Simulation summary

| compound | case | method | remark | core-level Ru 3d5/2 binding energy (from the Fermi level, calibrated to one measured line) [eV] | core-level Ru 3d5/2 binding-energy shift (relative to the substrate's own line) [eV] | initial-state part of the Ru 3d5/2 shift (relative to the substrate's own line) [eV] | final-state (screening) part of the Ru 3d5/2 shift (relative to the substrate's own line) [eV] |
|---|---|---|---|---|---|---|---|
| Ru(0001)-p(2×2)-O (θ = 1/4, hcp sites) | surface Ru atom (bonded to O and 9 Ru, and to O of the adsorbate; 1.1 Å below the adsorbate-free surface's top heavy atom) beside adsorbed atomic O, adsorbate coverage of 0.99 per nm² | r2SCAN ΔSCF on r2SCAN+rVV10 geometries | a bond of the surface opens | 280.31 | 0.32 | 0.40 | -0.08 |